DFT results

formula & space group & case & theory & strain perpendicular to the (0001) plane [%] \\
\hline
Ir$_2$AgCu$_3$Al$_2$ & R3m, #160 & +2% isotropic strain within the (0001) plane & DFT (r2SCAN) & -1.066 \\